{"compound": "copper zinc titanium nitride CuZnTi4N3", "space_group": "P3m1", "system": "(0001) surface plane", "method": "RPBE", "remark": "on the Zn side of (0001), C next to Zn, O to Ti and Zn", "dissociative chemisorption energy of CO2 with fragments on neighbouring sites at the RPBE level [eV]": 0.60}
{"compound": "intermetallic Ba2Pt3Ag8Cd6 (10-11) surface", "space_group": "R-3m", "method": "RPBE", "remark": "on (10−11), C next to Pt, O to Ag, Ba and Cd", "dissociative chemisorption energy of CO2 with fragments on neighbouring sites at the RPBE level [eV]": -0.23}
{"compound": "Ni7Pd3", "space_group": "C2/m", "system": "(11-2) surface", "method": "RPBE", "remark": "on (11−2), C next to Ni, O to Ni and Pd", "dissociative chemisorption energy of CO2 with fragments on neighbouring sites at the RPBE level [eV]": 0.09}
{"compound": "MgNi8Zn10Ga2Ge3 (001) surface", "space_group": "Cm", "method": "RPBE", "remark": "on the MgNi2 side of (001), C next to Ni, O to Mg, Ni and Zn", "dissociative chemisorption energy of CO2 with fragments on neighbouring sites at the RPBE level [eV]": 0.08}
{"compound": "intermetallic Pd3PtInAl (120) surface", "space_group": "Pmn21", "method": "RPBE", "remark": "on (120), C next to Pt, O to Al and In", "dissociative chemisorption energy of CO2 with fragments on neighbouring sites at the RPBE level [eV]": -0.31}
{"compound": "intermetallic YPd4Cu6Au2 (001) surface", "space_group": "Immm", "method": "RPBE", "remark": "on the YPd2Au2 side of (001), C next to Pd, O to Au, Pd and Y", "dissociative chemisorption energy of CO2 with fragments on neighbouring sites at the RPBE level [eV]": 0.40}
{"compound": "intermetallic Li2Pd2In (0001) surface", "space_group": "R-3m", "method": "RPBE", "remark": "on (0001), C next to Pd, O to In, Li and Pd", "dissociative chemisorption energy of CO2 with fragments on neighbouring sites at the RPBE level [eV]": -0.21}
{"compound": "Li4Rh4Pd8Ge3Si3", "space_group": "C2/m", "system": "(100) surface", "method": "RPBE", "remark": "on (100), C next to Pd, O to Pd and Si", "dissociative chemisorption energy of CO2 with fragments on neighbouring sites at the RPBE level [eV]": 0.50}